[PBE] copper(II) oxide (space group No. 131), (101) surface plane, thickness t = 7.7 Å: work function = 5.42 eV [lab value: CuO (C2/c): work function 5.34 eV (photoemission)]
[PBE] ordered AlP0.8As0.2 (space group No. 82), neutral antisite Al on the As sublattice, 40 atoms per supercell: mean outward shift of the defect site's first shell of neighbours = 0.105 Å, largest shift of a host atom = 0.168 Å
[PET-OMat-S (machine-learned potential)] dinickel boride (space group No. 140), (101) surface plane, thickness t = 4.8 Å: surface energy = 2.25 J/m2
[r2SCAN+rVV10] ReSSe (space group No. 164): density of states within about 0.2 eV of the Fermi level = 0.563 states/eV per atom
[r2SCAN] Sc3Zn2InO8 (space group Cm), Ti substituting for Sc (site 3 of 3), 1 in 6: substitution energy = 1.60 eV
[PBEsol] chalcopyrite CuSe2Tl, (110) surface plane, thickness t = 6.2 Å: ionization potential = 4.99 eV
[HSE06] aluminium antimonide, thin film exposing the (110) face, t ≈ 13 Å, outermost Sb atoms replaced with N (remark: doubtful: the step to a band edge, which was taken from another method's bands, may not hold here): calculated band gap = 0.00 eV
[r2SCAN] hcp ruthenium metal (space group No. 194), (0001) surface plane, thickness t = 10.6 Å: density of states within about 0.2 eV of the Fermi level = 1.081 states/eV per atom
[r2SCAN] InAlO3 (space group R32), neutral In-on-Al antisite, 40-atom cell: calculated widest gap near the Fermi level = 2.883 eV, calculated gap between filled and empty levels = 2.883 eV
[r2SCAN+D3(BJ)] MoS7TeW3 (space group No. 8), nanosheet, 2L (remark: doubtful): ionization potential = 4.78 eV
[LDA] CHf3N2 (space group No. 164): lattice constant a = 3.190 Å, lattice constant c = 7.788 Å, density = 13.92 g/cm³, mean distance to the nearest neighbour = 2.238 Å, shortest distance between two atoms = 2.231 Å
[PBE] CoPt2Ni3 (space group C2/m), (100) surface, 6.4 Å film: surface energy = 1.35 J/m2
[r2SCAN] C3Nb2Ta (space group No. 139), (001) surface plane, thickness t = 13.4 Å (remark: doubtful: it includes the strain energy of another functional's geometry): surface energy = 1.52 J/m2
[PBE] rock-salt cadmium(II) sulfide, neutral Cd self-interstitial, 32-atom simulation cell, S-rich chemical potentials (remark: doubtful: it includes the strain energy of another functional's geometry): formation energy = 3.78 eV
[PBEsol] Mg3ZnO4 (space group Pm-3m), Li substituting for Zn, 1 in 8 (remark: doubtful): net spin moment of the cell = 0.197 μB, largest spin moment on one atom = 0.007 μB
[PBEsol] GeN4SiSn (space group No. 9): static dielectric constant = 14.1